1. RbNaMoF6 (P312): DFT-r2SCAN (remark: doubtful: the run may have ended in a false, metastable or unconverged electronic or spin state) calculated bandgap 0.00 eV
2. La2Pt2In (P4/mbm): DFT-PBEsol softest optical mode frequency at q = 0 (negative if unstable) 42.35 cm-1